Computed values

1. BaAg2SnSe4 (I222): r²SCAN electronic part of the relative permittivity at the r²SCAN level 6.91
2. Al2 Ga1 Li3 O6 (C2/m, no. 12): r²SCAN electronic part of the relative permittivity at the r²SCAN level 3.09
3. K1 Sc1 Se4 Sr2 (Cmmm, no. 65): r²SCAN electronic part of the relative permittivity at the r²SCAN level 5.18
4. ordered inverse spinel Mg2TiO4: r²SCAN electronic part of the relative permittivity at the r²SCAN level 3.79
5. ordered BeIn0.75Al1.25S4 (R-3m, no. 166): r²SCAN electronic part of the relative permittivity at the r²SCAN level 5.98
6. pyrite-type PtO2: r²SCAN electronic part of the relative permittivity at the r²SCAN level 12.60
7. rock-salt BaS (Fm-3m, no. 225): r²SCAN electronic part of the relative permittivity at the r²SCAN level 4.46 [lab value: electronic permittivity 4.64 (rock-salt)]
8. vacancy-ordered double perovskite Cs2HfBr6 (Fm-3m): r²SCAN electronic part of the relative permittivity at the r²SCAN level 3.30
9. Ag1 As2 Cs2 K3 (C2221, no. 20): r²SCAN electronic part of the relative permittivity at the r²SCAN level 5.70
10. Li1 O4 Sc1 Zr1 (Pmc21, no. 26): r²SCAN electronic part of the relative permittivity at the r²SCAN level 3.99
11. K2 Pd1 Se2 (Immm, no. 71): r²SCAN electronic part of the relative permittivity at the r²SCAN level 5.92
12. Cs2 F6 Si1 (P-3m1, no. 164): r²SCAN electronic part of the relative permittivity at the r²SCAN level 2.01
13. Cs2 F6 Th1 (Fm-3m, no. 225): r²SCAN electronic part of the relative permittivity at the r²SCAN level 2.05
14. Cs2 Cu1 Sb1 (Cmcm, no. 63): r²SCAN electronic part of the relative permittivity at the r²SCAN level 6.22
15. Ga2 In1 Lu1 O6 (P-3m1, no. 164): r²SCAN electronic part of the relative permittivity at the r²SCAN level 4.05
16. Li4 P2 Sr1 (R-3m, no. 166): r²SCAN electronic part of the relative permittivity at the r²SCAN level 6.68